DFT results

At the ωB97X-D3(BJ) level, the gas-phase protolysis TaHCp2Cl2 + HCl → TaCp2Cl3 + H2 shows a Ta-Cl distance (new bond in the first product) of 2.53 Å, a Ta-Cl Mayer bond order (new bond in the first product) of 0.90, a Hirshfeld charge on the Ta in the first product of 0.52 e, a H-H distance (new bond in the second product) of 0.76 Å and a H-H Mayer bond order (new bond in the second product) of 1.00.

According to ωB97X-D3(BJ), the gas-phase adduct of Ta(OH)3Cl2 with H2O preceding protonolysis to Ta(OH)4Cl and HCl (singlet) has a Ta-Cl distance (bond that the reaction breaks) of 2.42 Å, a Ta-Cl Mayer bond order (bond that the reaction breaks) of 0.91, a H-O distance (bond that the reaction breaks) of 0.97 Å, a H-O Mayer bond order (bond that the reaction breaks) of 0.94, a Ta-O distance (bond that the reaction forms) of 2.33 Å and a Ta-O Mayer bond order (bond that the reaction forms) of 0.36.